Computed values

## InGaZnO4 (R3m) with Pb on 25% of the Zn sites (3.1×10²¹ cm⁻³), crystal with Ga and Zn in separate layers, periodic array of neutral dopants, at the undoped r2SCAN lattice, site symmetry m
DFT-r2SCAN results
remark: not checked against measurements; the host is distorted throughout the cell
c-axis lattice strain upon cell relaxation: 3.375 %
strain normal to the c axis if the cell were allowed to relax: 0.706 %
linear lattice strain per unit dopant concentration: 5.20 Å³
calculated bandgap shift caused solely by the dopants' lattice strain: -0.230 eV